| Compound | System | Functional | Remark | Conduction band minimum below the vacuum level [eV] |
|---|---|---|---|---|
| GeBiSbSe4 | two-dimensional crystal, in-plane ε_xx = ε_yy = -1.2% | PBEsol | doubtful | 5.42 |
| ordered PbSnI3.5Br0.5 | two-dimensional crystal, in-plane ε_xx = ε_yy = +1% | PBEsol | doubtful | 4.00 |
| MoTe2 | two-dimensional crystal | HSE06@PBE | - | 3.29 |
| GeP | two-dimensional crystal, in-plane ε_xx = ε_yy = +1.2% | HSE06@PBE | - | 3.72 |